DFT results

Task: estimate the r2SCAN+rVV10 result for C12H8N4NiO2 (space group P2_1/c).
Answer: electron effective mass 4.40 m0

Task: estimate the r2SCAN+rVV10 result for At2Ce2Ge (space group P-3m1).
Answer: mean net atomic charge of Ce from Bader analysis 1.57 e, mean net atomic charge of Ge from Bader analysis -1.88 e and mean net atomic charge of At from Bader analysis -0.64 e

Task: estimate the DFT-r2SCAN result for AlCCrSc2 (space group P4/mmm).
Answer: reflectivity at 450 nm 44 %, reflectivity at 550 nm 43 %, reflectivity at 633 nm 50 % and reflectivity at 650 nm 51 %

Task: estimate the DFT-r2SCAN result for 237Np Mössbauer spectroscopy of Bi2NpO6 (space group Pnnm).
Answer: Np isomer shift relative to NpAl2 -57 mm/s

Task: estimate the DFT-r2SCAN result for Ba4ErO12Ru3 (space group Cm).
Answer: electron DOS effective mass 7.2 m0, effective conduction band density of states (300 K) 4.9e+20 cm^-3, spacing of the two lowest conduction bands in the spin channel of the CBM 0.04 eV, effective mass of holes 20 m0, valence-band density-of-states effective mass 9.2 m0 and hole effective density of states (Nv) at room temperature 7e+20 cm^-3

Q: What does r2SCAN+rVV10 give for Na3SmBr6 (space group R-3)?
A: The mh (∥ ab) is 3.6 m0 and the c-axis hole mass mh,c is 5.1 m0.

Q: What does DFT-r2SCAN give for Rb2Na3ReO6 (space group C2/m)?
A: The formation energy from the elements is -1.81 eV atom⁻¹.

Q: What does DFT-r2SCAN give for Au3Nb12Rh (space group Pmmm)?
A: The optical dielectric constant (real part, 633 nm) is -7.0 and the imaginary permittivity ε″ at 633 nm is 33.

Task: estimate the r2SCAN+rVV10 result for KO8 (space group P1).
Answer: net magnetic moment μ 0.33 μB/atom

Q: What does r2SCAN+rVV10 give for Br6K2Pa (space group P2_1/c)?
A: The formation energy from the elements is -1.87 eV atom⁻¹.

Task: estimate the DFT-r2SCAN result for Bi2Li3Pr (space group P-3m1).
Answer: per-atom electron population of the occupied Pr(5d) states 2.0, per-atom electron population of the occupied Bi(6s) states 1.7, bismuth 6s band centre (filled states only, Fermi level at zero) -10.92 eV, per-atom electron population of the occupied Bi(6p) states 4.3 and bismuth 6p band centre (filled states only, Fermi level at zero) -2.40 eV

Q: What does DFT-r2SCAN give for AgAu2Pd3 (space group Cmmm)?
A: The per-atom electron population of the occupied Pd(4d) states is 9.4, the palladium 4d band centre (filled states only, Fermi level at zero) is -2.00 eV, the per-atom electron population of the occupied Ag(4d) states is 9.8, the silver 4d band centre (filled states only, Fermi level at zero) is -4.22 eV, the per-atom electron population of the occupied Au(5d) states is 9.7 and the gold 5d band centre (filled states only, Fermi level at zero) is -4.02 eV.

Task: estimate the DFT-r2SCAN result for CuOPPa (space group P4/nmm).
Answer: interband contribution to ε2 at 3 eV 8.6 and interband contribution to ε2 at 5 eV 10

Task: estimate the DFT-r2SCAN result for MgPtSrZn2 (space group Imm2).
Answer: second-order elastic constant C11 77.9 GPa, second-order elastic constant C12 41.1 GPa, second-order elastic constant C13 49.6 GPa, second-order elastic constant C22 80.5 GPa, second-order elastic constant C23 49.3 GPa and second-order elastic constant C33 90.9 GPa

Q: What does r2SCAN with spin–orbit coupling give for HNaO7Se2Zn2 (space group Pnma)?
A: The valence-band spin splitting is 0.00 meV, the valence-band linear Rashba/Dresselhaus spin-splitting coefficient is 0.00 eV Å, the spin splitting of the conduction band is 0.00 meV and the spin-splitting strength α in the conduction band is 0.00 eV Å.

Task: estimate the DFT-r2SCAN result for AgF6In (space group R-3).
Answer: formation energy from the elements -1.94 eV atom⁻¹